Computed values

Q: What does GGA-PBE give for In$_4$BSb$_5$ in R3m?
A: The calculated density is 5.452 g/cc, the mean nearest-neighbour distance is 2.699 Å, the lattice parameter along the a axis is 4.516 Å, the unit-cell parameter c is 55.81 Å and the average B-site bond length (4 nearest neighbors) is 2.584 Å.

Q: What does PET-OMAD-S (machine-learned potential) give for Fe2P-type Pt$_2$Ge in P$\bar{6}$2m (under uniaxial strain of +1.5% in the [1$\bar{1}$00] direction)?
A: The E$_{strain}$ is 0.983 meV atom⁻¹ and the axial stress under uniaxial loading (tensile positive) is 1.323 GPa.

Q: What does PET-MAD-S 1.6 (machine-learned potential) give for NbHf$_3$C$_2$N$_2$ in Cm (remark: without LO-TO splitting)?
A: The maximum zone-center phonon frequency (no LO-TO splitting) is 645 cm^-1.

Task: estimate the AM05 result for ordered Zn$_{0.25}$Cd$_{0.75}$S in Cm (P1-type order, 46% pairs of dissimilar atoms).
Answer: enthalpy of formation -0.63 eV/atom

Q: What does GGA-PBEsol give for a freestanding sheet of cupric chloride (CuCl$_2$) (biaxially strained in plane by +2%) (remark: doubtful)?
A: The E$_{strain}$ is 3.445 meV atom⁻¹ and the average in-plane stress (tensile positive) is 0.716 N/m.

Q: What does PET-OMAD-S (machine-learned potential) give for ordered Ga$_{0.5}$Al$_{0.5}$As in P3m1?
A: The bulk modulus K is 68 GPa.

Task: estimate the GGA-PBEsol result for Mg4HfTiO8 in P2221 (remark: doubtful).
Answer: harmonic mean of the directional hole effective masses 1.359 m0

Q: What does r²SCAN give for CrMoSi$_2$ in P2$_1$?
A: The calculated energy gap is 0.00 eV.

Q: What does GFN1-xTB (tight binding) give for In4GaAlN6 in P3m1 (+1% uniaxial strain along [11-20])?
A: The E$_{strain}$ is 0.452 meV atom⁻¹ and the axial stress under uniaxial loading (tensile positive) is 0.918 GPa.

Task: estimate the rSCAN result for TaLi$_5$O$_5$ in C2/m (under uniaxial strain of -1.6% in the [100] direction).
Answer: electron effective mass m* 0.95 m0

Task: estimate the GGA-PBEsol result for AuNi$_2$Ti in Fm$\bar{3}$m.
Answer: enthalpy of formation -0.34 eV/atom

Task: estimate the GGA-PBE result for ordered Ba$_{0.5}$Sr$_{0.5}$Ti$_{0.5}$Zr$_{0.5}$O$_3$ in Pmmm (remark: doubtful: it includes the strain energy of another functional's geometry).
Answer: enthalpy of formation -3.17 eV/atom

Task: estimate the PET-OMat-S (machine-learned potential) result for Mg4ReN4 in P-43m.
Answer: enthalpy of formation -0.07 eV/atom

Task: estimate the LAK result for Li2CdPb in F-43m.
Answer: enthalpy of formation -0.23 eV/atom

Q: What does revPBE give for SnAuMgCd in F$\bar{4}$3m?
A: The density of states within about 0.2 eV of the Fermi energy is 0.491 states/eV per atom and the ⟨v$_F$⟩ is 10.32 10⁵ m/s.

Task: estimate the TPSS result for FeCoNi2 in F-43m (at 9 GPa).
Answer: density of states within about 0.2 eV of the Fermi energy 1.032 states/eV per atom, ⟨v$_F$⟩ 2.397 10⁵ m/s, spin polarization around the Fermi energy -69.26 % and maximum site-projected spin moment 2.669 μ_B

Task: estimate the PBE+D3(BJ) result for stannous oxide (SnO) in Pmn2$_1$.
Answer: electron effective mass m* 0.31 m0

Q: What does GGA-PBEsol give for pyrite cobalt disulfide (non-spin-polarized)?
A: The lattice parameter along the a axis is 5.382 Å and the calculated density is 5.242 g/cc.
Experiment gives CoS2 (cP12, Pa-3) a = 5.53 Å. Experiment gives CoS2 (cattierite, Pa-3) a density of 4.82 g/cm³ (298 K, X-ray cell volume).

Task: estimate the GGA-PBE result for ordered Cd$_{0.5}$Zn$_{0.5}$S$_{0.5}$Se$_{0.5}$ in P3m1 ((0001) in-plane biaxial strain of -3%).
Answer: harmonic mean of the directional hole effective masses 0.303 m0

Q: What does PBE+D3(BJ) give for HfSeS in P$\bar{3}$m1 ((0001) in-plane biaxial strain of -1.5%)?
A: The calculated energy gap is 0.00 eV.

Q: What does non-SCC DFTB (tight binding) give for 2H-SiC in P63mc (-1.5% uniaxial strain along [0001], other dimensions held)?
A: The lowest zone-center optical phonon frequency (negative if imaginary) is 274.2 cm^-1.

Q: What does GGA-PBE give for MoHfSi$_2$C$_4$ in P3m1 ((0001) in-plane biaxial strain of -3%)?
A: The E$_{strain}$ is 27.76 meV atom⁻¹ and the average in-plane stress (tensile positive) is -12.36 GPa.

Q: What does GGA-PBEsol give for B2AlAsSb2 in P3m1?
A: The bulk modulus K is 90 GPa.

Q: What does MACE-MPA-0+D3(BJ) (machine-learned potential) give for SiCO4 in Cmmm (at 20 GPa)?
A: The volume per atom is 7.0 Å³/atom.